Compound  Space group  Case  Theory  E_surf [J/m²]
BaNH (barium imide)  Pnma, orthorhombic  (110) face  r²SCAN+rVV10  0.42
CsPaO3  Pm-3m, cubic  (210) face  r²SCAN+rVV10  1.11
KZrTe2  R-3m, rhombohedral  (0001) face  r²SCAN+rVV10  0.53
LaAu  Fm-3m, cubic  (110) face  DFT (PBE)  0.71